{"compound": "Ga4Al4NP7", "space_group": "Cm, No. 8", "system": "neutral oxygen interstitial, relative to the pure elements, supercell of 32 atoms", "method": "DFT-PBEsol", "formation energy [eV]": -2.19}
{"compound": "Co-In compound CoIn", "space_group": "P6/mmm, No. 191", "system": "(10-11) surface plane, 10.4 Å thick", "method": "DFT-r2SCAN", "density of states N(E) averaged over approximately EF ± 0.2 eV [states/eV per atom]": 0.414, "degree of spin polarisation around EF [%]": -7.90, "largest local spin magnetic moment μ_spin [μB]": 1.744}